Calculated properties

formula & functional & remark & result \\
\hline
melt-quenched amorphous Si-Ca-P-O (cation ratio Si:Ca:P = 50:33:17) & r²SCAN with HSE06's shift & a learned potential made the glass & calculated Tauc band gap 7.00 eV; refractive index at 633 nm 1.577 \\
melt-quenched amorphous Si$_{26.1}$Al$_{10.3}$Ba$_{3.2}$O$_{39.9}$N$_{20.6}$ & r²SCAN with HSE06's shift & a learned potential made the glass & calculated Tauc band gap 5.16 eV; refractive index at 633 nm 1.717 \\
melt-quenched amorphous Ta-Al-O (cation ratio Ta:Al = 55:45) & r²SCAN with HSE06's shift & a learned potential made the glass & calculated Tauc band gap 4.96 eV; refractive index at 633 nm 1.917 \\
melt-quenched amorphous Ta-Si-Sr-O (cation ratio Ta:Si:Sr = 67:25:8) & r²SCAN with HSE06's shift & a learned potential made the glass & calculated Tauc band gap 4.90 eV; refractive index at 633 nm 1.900 \\
melt-quenched amorphous Hf-Ta-O (cation ratio Hf:Ta = 60:40) & r²SCAN with HSE06's shift & a learned potential made the glass & calculated Tauc band gap 4.95 eV; refractive index at 633 nm 2.095 \\
amorphous Si50B24Mg19Al7 oxide & r²SCAN with HSE06's shift & a learned potential made the glass & calculated Tauc band gap 6.75 eV; refractive index at 633 nm 1.526 \\
melt-quenched amorphous Si$_{22.7}$Ca$_{8.7}$Al$_{8.3}$O$_{47.6}$N$_{12.7}$ & r²SCAN with HSE06's shift & a learned potential made the glass & calculated Tauc band gap 5.73 eV; refractive index at 633 nm 1.684 \\
melt-quenched amorphous Bi-Ti-Te-O (cation ratio Bi:Ti:Te = 28:7:65) & r²SCAN with HSE06's shift & a learned potential made the glass & calculated Tauc band gap 3.59 eV; refractive index at 633 nm 2.239 \\
amorphous Al58La42 oxynitride with 47% N & r²SCAN with HSE06's shift & a learned potential made the glass & calculated Tauc band gap 3.52 eV; refractive index at 633 nm 2.143 \\
melt-quenched amorphous Hf$_{26.9}$Si$_{7.2}$O$_{61.3}$N$_{4.6}$ & r²SCAN with HSE06's shift & a learned potential made the glass & calculated Tauc band gap 4.87 eV; refractive index at 633 nm 2.033 \\
melt-quenched amorphous Zr-Si-Al-O (cation ratio Zr:Si:Al = 72:21:7) & r²SCAN with HSE06's shift & a learned potential made the glass & calculated Tauc band gap 5.29 eV; refractive index at 633 nm 2.020 \\
amorphous Na34Al31Si20Mg15 oxide & r²SCAN with HSE06's shift & a learned potential made the glass & calculated Tauc band gap 5.08 eV; refractive index at 633 nm 1.554 \\
amorphous La$_{0.61}$Al$_{0.39}$O$_{1.19}$N$_{0.21}$ & r²SCAN with HSE06's shift & a learned potential made the glass & calculated Tauc band gap 3.86 eV; refractive index at 633 nm 2.040 \\
melt-quenched amorphous Si$_{33.5}$Al$_{5.9}$O$_{30.3}$N$_{30.3}$ & r²SCAN with HSE06's shift & a learned potential made the glass & calculated Tauc band gap 5.41 eV; refractive index at 633 nm 1.781 \\
melt-quenched amorphous germanium-antimony-tellurium (24 at.% Ge, 20 at.% Sb and 56 at.% Te) & r²SCAN with HSE06's shift & a learned potential made the glass; this method failed a lab check: Tauc gap, between like materials & calculated Tauc band gap 0.498 eV \\
melt-quenched amorphous (Hf$_{0.42}$Te$_{0.58}$)O$_{2}$ & r²SCAN with HSE06's shift & a learned potential made the glass & calculated Tauc band gap 4.00 eV; refractive index at 633 nm 2.056 \\
melt-quenched amorphous Al-Y-Hf-O (cation ratio Al:Y:Hf = 41:38:21) & r²SCAN with HSE06's shift & a learned potential made the glass & calculated Tauc band gap 5.72 eV; refractive index at 633 nm 1.892 \\
amorphous Si61B34Al5 oxynitride with 18% N & r²SCAN with HSE06's shift & a learned potential made the glass & calculated Tauc band gap 6.45 eV; refractive index at 633 nm 1.538 \\
melt-quenched amorphous Sn-Zn-W-O (cation ratio Sn:Zn:W = 67:26:7) & r²SCAN with HSE06's shift & a learned potential made the glass & calculated Tauc band gap 2.62 eV; refractive index at 633 nm 2.066 \\
melt-quenched amorphous germanium-arsenic-tellurium-selenium (14 at.% Ge, 14 at.% As, 14 at.% Te and 58 at.% Se) & r²SCAN with HSE06's shift & a learned potential made the glass; this method failed a lab check: Tauc gap, between like materials & calculated Tauc band gap 1.49 eV \\
melt-quenched amorphous (Ti$_{0.58}$Hf$_{0.37}$Ge$_{0.05}$)O$_{2}$ & r²SCAN with HSE06's shift & a learned potential made the glass & calculated Tauc band gap 4.19 eV; refractive index at 633 nm 2.229 \\
melt-quenched amorphous Ti-Hf-Lu-Y-O (cation ratio Ti:Hf:Lu:Y = 32:28:28:12) & r²SCAN with HSE06's shift & a learned potential made the glass & calculated Tauc band gap 4.49 eV; refractive index at 633 nm 2.133 \\
melt-quenched amorphous Ta-doped GeO$_{2}$ (15 cation % Ta) & r²SCAN with HSE06's shift & a learned potential made the glass & calculated Tauc band gap 4.97 eV; refractive index at 633 nm 1.735 \\
amorphous Nb87Zr13 oxide & r²SCAN with HSE06's shift & a learned potential made the glass & calculated Tauc band gap 4.10 eV \\